Computed values

## Sn2GeSi3N8 (R3m), neutral Sn vacancy (4-fold site), 28-atom cell
DFT-LDA results
theoretical gap between the highest occupied and lowest unoccupied levels: 0.000 eV

## LaHBr2 (P63/mmc), neutral H vacancy, 32-atom cell
r2SCAN+D3(BJ) results
total spin magnetic moment of the cell: 1 μB
highest spin magnetic moment among all atomic sites: 0.130 μB